Computed values

At the rev-vdW-DF2//r2SCAN+rVV10 level, the etch step (*O)3SiF + CF4(g) → (*O)2SiF2 + *OCF3 (CF4 breaking the Si-O back bond) on a-SiO2 with 4.1 F atoms/nm² (fourfold-coordinated Si, initially 1.56 Å from F and 1.61/1.62/1.64 Å from its O neighbors, 1.64 Å bond dissociates, 1.45 nm² simulation cell) (remark: r2SCAN+rVV10 missed its lab check on barriers; one patch of a glass that a learned potential made; one site of one small amorphous model; the surface is metastable, as it has a lower form) shows a forward barrier from the adsorbed state of 3.15 eV, a transition-state energy minus the sum of the isolated reactant energies of 2.90 eV, an energy barrier for the reverse reaction of 4.23 eV and an overall forward barrier (maximum energy rise between any two states in reaction order) of 3.15 eV. According to rev-vdW-DF2 on r2SCAN+rVV10 geometries, the reaction Si-H + CH3OH → Si-OCH3 + H2 of one molecule with one Si-H bond in a-Si:H with C_H = 10 at.% (simulation cell: H12Si108) (one bond chosen as typical (1.49 Å), attacked Si coordinated by 1 H and 3 Si, leaving H by 1 Si) (remark: barely checked against measurements; a learned potential made the glass; probably about 0.2 eV too low, to judge by coupled cluster on molecules) has an E_a (from the molecule's lowest state next to the bond) of 2.09 eV. At the r2SCAN+rVV10 level, the etch step (*Ge)Si(OH)3 + HF(g) → *GeH + SiF(OH)3(g) (HF breaking the last Si-Ge back bond) on Ge(111) with a monolayer of H (one on each outermost Ge atom) (cell area 1.25 nm²) (remark: this method missed its lab check on barriers) shows a forward barrier from the adsorbed state of 1.50 eV, a transition-state energy minus the sum of the isolated reactant energies of 0.96 eV and an E(TS) − E(adsorbed products) of 2.37 eV. At the rev-vdW-DF2//r2SCAN+rVV10 level, the reaction Si-N-H* + AlMe3 → Si-N-AlMe2* + CH4 (next cycle's ligand exchange; following N-H* + SiCl4 → N-SiCl3* + HCl and then N-SiCl3* + NH3 → N-SiCl2(NH2)* + HCl and then N-SiCl2(NH2)* + NH3 → N-SiCl(NH2)2* + HCl and then N-SiCl(NH2)2* + NH3 → N-Si(NH2)3* + HCl; the grafted Si is bonded to one NH of the surface) on NH2/NH-terminated β-Si3N4(0001) (6.0 and 6.0 nm⁻², respectively) (cell area 1.50 nm²) (remark: r2SCAN+rVV10 missed its lab check on barriers) shows a forward barrier from the adsorbed state of 1.16 eV, an energy of the activated complex with the isolated reactants taken as zero of -0.28 eV and an E(TS) − E(adsorbed products) of 1.69 eV.